Calculated properties

PET-MAD (a learned potential) run on 3-fold supercell of the copper Σ3(111) grain boundary containing an open-site vacancy and substitutional sulfur on the compressed site finished: GB segregation energy E_seg per defect = -0.207 eV, volume expansion per unit boundary area = 1.38 Å
r²SCAN (VASP, on a learned potential's structure) run on C migration along the NH–Sn–NH path (each NH replacing O, Sn replacing Si⁴⁺) at the Si(001)/SiO2 interface under -3.0% strain (model A, around site 4, Si–O–Si angles of 126° and 162°) finished: site energy difference (final site minus initial site) = 1.16 eV, Em = 2.97 eV
r²SCAN (our DFT code, free layers: 2, k points: 12, layers: 4, vacuum ang: 18) run on O on Ta(110) finished: O adatom adsorption energy (1/4 ML) = -5.29 eV, change in work function at a coverage of 1/4 monolayer = -0.44 eV
r²SCAN (VASP, relaxed, force limit: 0.01) run on Se-doped a-Ti0.50Si0.50/Si contact (wide sample 5, dopant on Si site 14 in the film, next to 5 Ti + 3 Si) finished: segregation energy E_seg from the bulk = -1.46 eV, electron barrier height shift = -0.0264 eV, excess volume introduced by the dopant = 4.75 Å^3
PET-MAD (a learned potential, unrelaxed) run on substitutional P on Si site 6 (4 Ti, 1 Ge and 1 Si neighbors) in the amorphous Ti0.50(Si,Ge)0.50 contact layer on Si0.5Ge0.5 (sample 12) finished: segregation energy E_seg from the bulk = -0.895 eV
r²SCAN (VASP, relaxed) run on antimony interstitial at site 1 (3 Ti, 4 Ge and 4 Si neighbours) in an amorphous Ti0.50(Si,Ge)0.50 contact layer on Si0.5Ge0.5 (sample 21) finished: segregation energy E_seg from the bulk = -0.557 eV, electron barrier height shift = 0.0499 eV, excess volume introduced by the dopant = 12.4 Å^3
BEEF-vdW (Quantum ESPRESSO) run on O* on the Ir(111)-supported Ru monolayer with +7% applied strain finished: O adatom adsorption energy (1/4 ML) = -2.97 eV, O adsorption energy (θ = 1/4 → 1/2 ML) = -2.30 eV, change in work function at a coverage of 1/4 monolayer = 0.26 eV, ν⊥(O) at 1/4 ML = 395 1/cm
kinetic Monte Carlo on the mean of r²SCAN and BEEF-vdW run on oxygen on a monolayer of Ru on Pt(111), after 24 L of O2 at 350 K finished: Θ(O) = 0.71 ML
a tunnelling model on r²SCAN (VASP, relaxed) run on sulfur interstitial at site 3 (3 Ti, 1 Ge and 3 Si neighbours) in an amorphous Ti0.50(Si,Ge)0.50 contact layer on Si0.5Ge0.5 (sample 10) finished: log₁₀[ρc/(Ω cm²)] = -9.17
PET-MAD (a learned potential) run on Sb hopping along Si⁰-Si²⁺-O at a Si(110)/SiO2 interface, model A (entry 66: Si-Si 2.34 Å, Si-O-Si 151°) finished: E_form vs. the atom in crystalline Si = 4.20 eV, Em = 1.06 eV
PET-MAD (a learned potential) run on Ru Σ7(0001) twist grain boundary with C at interstitial site 1 finished: GB segregation energy E_seg per defect = -0.678 eV, volume expansion per unit boundary area = 0.240 Å
r²SCAN (our DFT code, free layers: 2, k points: 12, layers: 4) run on oxygen on a monolayer of Re on Ir on Re(0001) finished: O adatom adsorption energy (1/4 ML) = -3.79 eV, O adsorption energy (θ = 1/4 → 1/2 ML) = -3.60 eV, change in work function at a coverage of 1/4 monolayer = -0.15 eV, ν⊥(O) at 1/4 ML = 529 1/cm
PET-MAD (a learned potential) run on a (10-13) grain boundary in Ru with B in hole 1 and B in hole 2 and B in hole 3 finished: GB segregation energy E_seg per defect = -0.744 eV, volume expansion per unit boundary area = 0.741 Å
r²SCAN (VASP, relaxed) run on substitutional C on Si site 13 (5 Ti and 4 Si neighbors) in the film of the amorphous Ti0.33Si0.67/Si contact (sample 4) finished: segregation energy E_seg from the bulk = 0.423 eV, electron barrier height shift = -0.109 eV, excess volume introduced by the dopant = -5.23 Å^3
HSE06 run on Ge hopping along Si⁰-Si¹⁺-O at a Si(110)/SiO2 interface, model A (entry 10: Si-Si 2.35 Å, Si-O-Si 135°) at +4.2% strain finished: site energy difference (final site minus initial site) = 0.287 eV, Em = 1.30 eV
a tunnelling model on r²SCAN (VASP, unrelaxed) run on S_Si at the a-Ti0.50Si0.50/Si interface (wide sample 4, layer 1, site 7, nearest neighbors: 4 Ti, 3 Si) finished: log₁₀[ρc/(Ω cm²)] = -9.38
the mean of r²SCAN and BEEF-vdW run on oxygen on a monolayer of Re on Os(0001) finished: O adatom adsorption energy (1/4 ML) = -3.45 eV, O adsorption energy (θ = 1/4 → 1/2 ML) = -3.32 eV, ΔE_ads(O, 1/2 → 1 ML) = -3.02 eV, change in work function at a coverage of 1/4 monolayer = -0.02 eV, ν⊥(O) at 1/4 ML = 537 1/cm, energy change on swapping the surface and subsurface layers under oxygen = 0.27 eV/atom
HSE06 run on O hopping along Si⁴⁺-O-Si⁴⁺ in amorphous SiO2, model D (across 40: Si-O-Si 142°) finished: site energy difference (final site minus initial site) = 0.000490 eV, Em = 1.65 eV
PET-MAD (a learned potential) run on chemisorbed O on 1 ML of Re on Pt-covered Au(111) strained by +2.9% finished: O adatom adsorption energy (1/4 ML) = -6.26 eV, O adsorption energy (θ = 1/4 → 1/2 ML) = -5.09 eV, ΔE_ads(O, 1/2 → 1 ML) = -2.76 eV, ν⊥(O) at 1/4 ML = 386 1/cm
r2SCAN run on Al impurity with 2 titanium and 6 silicon neighbours in a cavity of the amorphous Ti0.50Si0.50 overlayer contacting the Si substrate (site 1 of wide sample 3) finished: excess volume introduced by the dopant = 16.6 Å^3, E_res after dopant removal = 0.0022 eV, magnitude of the residual volume change after removing the dopant = 0.0070 Å^3
PET-MAD (a learned potential, unrelaxed) run on Ga-for-Si substitution at plane 3, site 1 (4-fold coordinated by Si) in a-Ti0.50Si0.50-on-Si contact sample 14 finished: segregation energy E_seg from the bulk = -0.536 eV
the mean of r²SCAN and BEEF-vdW run on oxygen on a monolayer of Re on W(110) at -4.8% strain finished: O adatom adsorption energy (1/4 ML) = -3.15 eV, O adsorption energy (θ = 1/4 → 1/2 ML) = -2.98 eV, ΔE_ads(O, 1/2 → 1 ML) = -2.34 eV, change in work function at a coverage of 1/4 monolayer = 0.14 eV, ν⊥(O) at 1/4 ML = 547 1/cm, energy change on swapping the surface and subsurface layers under oxygen = -0.11 eV/atom
RPA (VASP) run on O/Rh(111) (ε = +2%) finished: O adatom adsorption energy (1/4 ML) = -1.74 eV
kinetic Monte Carlo on PET-MAD (a learned potential) run on chemisorbed oxygen on W(110) dosed at 300 K with 100 L of O2 finished: Θ(O) = 0.75 ML
the mean of r²SCAN and BEEF-vdW run on O2 on an initially clean palladium (111) face finished: energy barrier for O2 dissociation = 0.00 eV, dissociative adsorption energy of O2 = -2.33 eV, initial work function before O2 adsorbs = 5.37 eV
PET-MAD (a learned potential) run on P migration along the Si³⁺–O–Si⁴⁺ bridge at the Si(001)/SiO2 interface (model B, across site 1, ∠Si–O–Si = 123°) under -4.2% strain finished: E_form vs. the atom in crystalline Si = 4.36 eV, site energy difference (final site minus initial site) = 0.334 eV
a tunnelling model on r²SCAN (VASP, relaxed) run on Si-site S at the junction of amorphous Hf0.50Si0.50 with Si (sample no. 4, layer 1, site no. 3, local environment: 1 Hf, 4 Si) finished: log₁₀[ρc/(Ω cm²)] = -9.31
PET-OMATPES (a learned potential, grain ang: 16, relaxed ang: 11) run on Σ5(210) Co GB co-doped with C (interstitial position 1) and P (compact substitutional position) in a cell 2 times the base size finished: GB segregation energy E_seg per defect = -0.819 eV, grain boundary energy (GBE) = 0.565 J/m2, volume expansion per unit boundary area = 0.651 Å
LDA (CP2K, unrelaxed, minimal basis) run on (10-12) grain boundary in Ru with interstitial O at site 1 finished: specific grain boundary resistance = 0.5515 fΩ m²
kinetic Monte Carlo on BEEF-vdW (VASP) run on O_ads on W(110) covered with one monolayer of Mo and then dosed with 30 L of O2 at 400 K finished: Θ(O) = 0.95 ML
kinetic Monte Carlo on the mean of r²SCAN and BEEF-vdW run on chemisorbed oxygen on Ru(0001) dosed at 400 K with 15 L of O2 finished: Θ(O) = 0.59 ML
HSE06 run on C moving between two O atoms bonded to the same Si⁴⁺ at the Si(001)/SiO2 interface (model A, around site 19, with Si–O–Si angles of 144° and 155°) finished: E_form vs. the atom in crystalline Si = 3.47 eV, site energy difference (final site minus initial site) = 1.10 eV